Task: estimate the DFT-r2SCAN result for UCa2Li3Se6 [C2/m, monoclinic].
Answer: rms displacement of Li along the a axis at 298 K 0.214 Å, u$_{rms}$(Li) along b at 298 K 0.215 Å, Li c-axis RMS displacement at 298 K 0.189 Å, rms displacement of Ca along the a axis at 298 K 0.100 Å, u$_{rms}$(Ca) along b at 298 K 0.100 Å and Ca c-axis RMS displacement at 298 K 0.125 Å

Q: What does r2SCAN+rVV10 give for LaMg3As3 [R-3]?
A: The La c-axis RMS displacement at 298 K is 0.085 Å, the u$_{rms}$,⊥c(La, 298 K) is 0.086 Å, the Mg c-axis RMS displacement at 298 K is 0.102 Å, the u$_{rms}$,⊥c(Mg, 298 K) is 0.100 Å, the As c-axis RMS displacement at 298 K is 0.092 Å and the u$_{rms}$,⊥c(As, 298 K) is 0.088 Å.

Q: What does r2SCAN+rVV10 give for trigonal In$_{2}$S (diindium sulfide) [P31m, trigonal]?
A: The In c-axis RMS displacement at 298 K is 0.159 Å, the u$_{rms}$,⊥c(In, 298 K) is 0.153 Å, the S c-axis RMS displacement at 298 K is 0.170 Å and the u$_{rms}$,⊥c(S, 298 K) is 0.124 Å.

Q: What does DFT-r2SCAN give for monoclinic YCrOTe$_{2}$ [C2/m, monoclinic]?
A: The rms displacement of Y along the a axis at 298 K is 0.096 Å, the u$_{rms}$(Y) along b at 298 K is 0.082 Å, the Y c-axis RMS displacement at 298 K is 0.095 Å, the rms displacement of Cr along the a axis at 298 K is 0.083 Å, the u$_{rms}$(Cr) along b at 298 K is 0.084 Å and the Cr c-axis RMS displacement at 298 K is 0.100 Å.

Q: What does DFT-r2SCAN give for o-zirconium ruthenium phosphide?
A: The rms displacement of Zr along the a axis at 298 K is 0.060 Å, the u$_{rms}$(Zr) along b at 298 K is 0.071 Å, the Zr c-axis RMS displacement at 298 K is 0.058 Å, the rms displacement of Ru along the a axis at 298 K is 0.063 Å, the u$_{rms}$(Ru) along b at 298 K is 0.057 Å and the Ru c-axis RMS displacement at 298 K is 0.063 Å.

Task: estimate the r2SCAN+rVV10 result for monoclinic Er(OH)$_{2}$Cl [P2$_{1}$/m, monoclinic].
Answer: rms displacement of Er along the a axis at 298 K 0.074 Å, u$_{rms}$(Er) along b at 298 K 0.064 Å, Er c-axis RMS displacement at 298 K 0.088 Å, rms displacement of O along the a axis at 298 K 0.083 Å, u$_{rms}$(O) along b at 298 K 0.087 Å and O c-axis RMS displacement at 298 K 0.089 Å

Q: What does DFT-r2SCAN give for monoclinic La$_{2}$ScAlO$_{6}$ [P2$_{1}$/c, monoclinic]?
A: The rms displacement of Al along the a axis at 298 K is 0.058 Å, the u$_{rms}$(Al) along b at 298 K is 0.058 Å, the Al c-axis RMS displacement at 298 K is 0.058 Å, the rms displacement of O along the a axis at 298 K is 0.078 Å, the u$_{rms}$(O) along b at 298 K is 0.083 Å and the O c-axis RMS displacement at 298 K is 0.079 Å.

Task: estimate the r2SCAN+U result for InCrSbO6 [P42nm].
Answer: O c-axis RMS displacement at 298 K 0.067 Å and u$_{rms}$,⊥c(O, 298 K) 0.079 Å

Q: What does DFT-r2SCAN give for Li2CdSiO4 [Pmn21]?
A: The rms displacement of Si along the a axis at 298 K is 0.067 Å, the u$_{rms}$(Si) along b at 298 K is 0.074 Å, the Si c-axis RMS displacement at 298 K is 0.074 Å, the rms displacement of O along the a axis at 298 K is 0.085 Å, the u$_{rms}$(O) along b at 298 K is 0.090 Å and the O c-axis RMS displacement at 298 K is 0.090 Å.

Q: What does DFT-r2SCAN give for Fe2SeS3 [Pm]?
A: The rms displacement of S along the a axis at 298 K is 0.059 Å, the u$_{rms}$(S) along b at 298 K is 0.059 Å and the S c-axis RMS displacement at 298 K is 0.056 Å.

Q: What does DFT-r2SCAN give for tetragonal Ti$_{2}$Pd$_{2}$GaBi [I$\bar{4}$2d, tetragonal]?
A: The Bi c-axis RMS displacement at 298 K is 0.078 Å and the u$_{rms}$,⊥c(Bi, 298 K) is 0.075 Å.

Task: estimate the r2SCAN+U result for RbMnF4·H2O [C2/c].
Answer: rms displacement of O along the a axis at 298 K 0.139 Å, u$_{rms}$(O) along b at 298 K 0.177 Å, O c-axis RMS displacement at 298 K 0.150 Å, rms displacement of H along the a axis at 298 K 0.184 Å, u$_{rms}$(H) along b at 298 K 0.222 Å and H c-axis RMS displacement at 298 K 0.197 Å

Task: estimate the DFT-r2SCAN result for NaP4N7 [C2/c].
Answer: rms displacement of N along the a axis at 298 K 0.076 Å, u$_{rms}$(N) along b at 298 K 0.071 Å and N c-axis RMS displacement at 298 K 0.066 Å

Task: estimate the r2SCAN+U result for tetragonal AlCrMoO$_{6}$ [P4$_{2}$nm, tetragonal].
Answer: O c-axis RMS displacement at 298 K 0.062 Å and u$_{rms}$,⊥c(O, 298 K) 0.068 Å

Q: What does r2SCAN+rVV10 give for SrGe2P2 [R-3m]?
A: The Sr c-axis RMS displacement at 298 K is 0.101 Å, the u$_{rms}$,⊥c(Sr, 298 K) is 0.085 Å, the Ge c-axis RMS displacement at 298 K is 0.094 Å, the u$_{rms}$,⊥c(Ge, 298 K) is 0.096 Å, the P c-axis RMS displacement at 298 K is 0.093 Å and the u$_{rms}$,⊥c(P, 298 K) is 0.083 Å.

Task: estimate the DFT-r2SCAN result for triclinic U$_{3}$O$_{8}$(OH)$_{2}$ [P$\bar{1}$, triclinic].
Answer: rms displacement of H along the a axis at 298 K 0.154 Å, u$_{rms}$(H) along b at 298 K 0.276 Å and H c-axis RMS displacement at 298 K 0.171 Å